PET-OMat-S (machine-learned potential) predicts that Sn5Ge5Si2 [Cm] (+1.8% shear strain between [100] and [010]) has a strain energy of 1.058 meV/atom and a shear stress σ$_{s}$ of 0.673 GPa. GFN1-xTB (tight binding) predicts that CuPt-ordered InP$_{0.5}$As$_{0.5}$ (+2% biaxial (0001) strain at constant perpendicular cell length) has a strain energy of 8.886 meV/atom and an average of the two in-plane principal stresses (tension taken as positive) of 2.503 GPa. rev-vdW-DF2 gives Ge2SbGaTe5 [P3m1] (+3% biaxial strain in the (0001) plane, other dimensions held) a strain energy of 14.19 meV/atom and an average of the two in-plane principal stresses (tension taken as positive) of 2.558 GPa. SevenNet-0 (machine-learned potential) predicts that a two-dimensional (2D) nanosheet of indium selenide InSe (uniaxially strained in-plane by +0.8%, normal to a shortest lattice vector) has a strain energy of 0.241 meV/atom and a σ$_{2D}$ (uniaxial, tensile positive) of 0.268 N/m. PET-MAD-S 1.6 (machine-learned potential) gives intermetallic Ag$_{4}$CuAl$_{5}$ [No. 187] (-1.5% uniaxial strain parallel to [0001]) a strain energy of 1.300 meV/atom and a σ$_{uniaxial}$ (tensile > 0) of -1.708 GPa. MACE-MPA-0 (machine-learned potential) gives the scandium indium oxide ScInO$_{3}$ [No. 161] (+0.5% biaxial strain parallel to (10-10)) a strain energy of 0.496 meV/atom and an average of the two in-plane principal stresses (tension taken as positive) of 1.255 GPa. MACE-MPA-0 (machine-learned potential) gives Ta2VC3 [Immm] (-1.2% biaxial strain in the (001) plane) a strain energy of 6.008 meV/atom and an average of the two in-plane principal stresses (tension taken as positive) of -7.703 GPa. SevenNet-l3i5 (machine-learned potential) predicts that MgInAlO4 [R3m] (+1.2% uniaxial strain along [0001]) has a strain energy of 0.936 meV/atom and a σ$_{uniaxial}$ (tensile > 0) of 2.183 GPa. MACE-MPA-0 (machine-learned potential) gives Ti$_{6}$BSi$_{2}$ [No. 189] (+1.6% biaxial (0001) strain at constant perpendicular cell length) a strain energy of 8.105 meV/atom and an average of the two in-plane principal stresses (tension taken as positive) of 5.351 GPa. PET-MAD-S 1.6 (machine-learned potential) predicts that the gallium aluminum antimonide Ga$_{2}$AlSb$_{3}$ [No. 156] (+2% biaxial (10-10) strain at constant perpendicular cell length) has a strain energy of 8.706 meV/atom and an average of the two in-plane principal stresses (tension taken as positive) of 2.280 GPa. EAM (force field) gives intermetallic Co$_{2}$PdNi [No. 166] (-3% biaxial (0001) strain at constant perpendicular cell length) a strain energy of 30.44 meV/atom and an average of the two in-plane principal stresses (tension taken as positive) of -14.69 GPa. PBE+D3(BJ) gives CdHgZnS3 [P3m1] (-2% biaxial strain in the (0001) plane) a strain energy of 5.849 meV/atom and an average of the two in-plane principal stresses (tension taken as positive) of -1.973 GPa.